{"compound": "dangling bond on a silicon atom with two Si and one O nearest neighbors, in the vicinity of the interface of the Si(001)/SiO2/HfO2 stack", "system": "0.6 Å into the Si from interface 1, the upper (001) face of Si against SiO2, total charge +1, reaction: Si-H → bare Si + H in a nearby bond", "method": "r²SCAN", "remark": "one path at one site in one model; the products have a lower arrangement; the same calculation in HSE06 missed its lab check", "E_FS relative to neutral passivated site + hole at Si VBM [eV]": 2.00}